First-principles data

Crystal, Symmetry, Functional, Result
LiYAuTl intermetallic, "F4̄3m, #216", GGA-PBEsol, G_Hill 38.71 GPa; Hill-averaged Young's modulus 99.91 GPa; single-crystal elastic constant C11 107.4 GPa; single-crystal elastic constant C12 65.64 GPa; single-crystal elastic constant C44 58.45 GPa; Poisson's ratio ν_H in the Hill approximation 0.291
Ta₂WMo₃ intermetallic, "P4/mmm, #123", r²SCAN, "density of states within about 0.2 eV of the Fermi energy 0.445 states/eV per atom; free-carrier plasma energy averaged over all directions 7.043 eV; intraband plasma frequency ω_p (E ∥ ab) 7.170 eV; bare c-axis plasma frequency ω_p,c 6.781 eV; ρ_0λ averaged over transport directions 8.628 10⁻¹⁶ Ω m²; resistivity–mean free path product in the basal plane 8.452 10⁻¹⁶ Ω m²"
Y₆WO₁₂ (yttrium tungsten oxide), "R3̄, #148", PET-MAD-S 1.6 (machine-learned potential), lowest optical phonon frequency at Γ (imaginary shown as negative) 111.9 cm-1
BeCd₂SeTe₂, "Imm2, #44", r²SCAN, formation energy -0.54 eV/atom